First-principles data

formula; symmetry; method; result
rhombohedral CsNaGa2Cl8; R-3; r2SCAN+rVV10; "shortest Ga–Cl bond length 2.18 angstrom; shortest Na–Cl bond length 2.79 angstrom; shortest Cs–Cl bond length 3.64 angstrom"
monoclinic BaNp4O12; C2/m; r2SCAN; "shortest Np–O bond length 1.89 angstrom; shortest Ba–O bond length 2.84 angstrom"